Calculated properties

We ran DFT (PBEsol) on hexagonal diamond Si (space group P6_3/mmc) and found that its lowest optical phonon at the zone centre (negative if imaginary) is 94.08 cm⁻¹.
When TiAl (space group P-6m2) ((0001) biaxial strain, ε = +1%) is calculated with DFT (PBE), the calculated band gap is 0.00 eV. When unstrained TiAl (phase not stated) is measured, the band gap is 0 eV (metallic, no gap).
We ran GW (G₀W₀@PBE) on bct C (space group I4/mmm) and found that its calculated band gap is 3.60 eV. As measured, C (diamond) has a band gap of 5.5 eV (indirect, CVD diamond, EELS).
We ran PBE+U on CsYCoF6 (space group P2_1/m) and found that its formation energy is -3.44 eV/atom.
We ran DFT (PBEsol) on Fe2TaNbO8 (space group Imm2) (remark: not the ground state) and found that its largest spin moment on one atom is 4.001 μB.
We ran r2SCAN+D3(BJ) on Al3As2Sb (space group I-4m2) (uniaxial strain ∥ [001]: +0.75%) and found that its hole mass (harmonic mean over directions) is 0.240 m_e.
We ran DFT-LDA on tetragonal SrSnO3 and found that its formation energy is -2.62 eV/atom.
When a two-dimensional (2D) nanosheet of InSe is calculated with PBE+D4, the electron affinity is 4.49 eV.